compound; case; theory; remark; log10 of the probability of reaction per impinging gas molecule at 300 °C, provided the layer does not block it
reaction Ru(cod)(CO)3* → Ru(CO)3* + cod* on Ru(0001) precovered with 10.1 H per nm²; 1.59 nm² cell, cod: 1,5-cyclooctadiene; harmonic transition-state theory on rev-vdW-DF2; "this method missed its lab check on clean surfaces' barriers; the search may have missed a lower arrangement of the layer; only an estimate, as no saddle converged; may be too fast, as any rise to the separated fragments isn't counted"; 0.0
CH3CH(CH3)OH* dissociation to CH3CH(CH3)O* + H* on CH2CHCH2/Mo(110) with 2.7 CH2CHCH2 species/nm²; 1.12 nm² surface supercell; harmonic transition-state theory on RPBE//rev-vdW-DF2; "the barrier may be too high, as the path starts above the reactants' lowest state; any barrier to entering the layer is left out; may be too fast, as any rise to the separated fragments isn't counted"; -11.1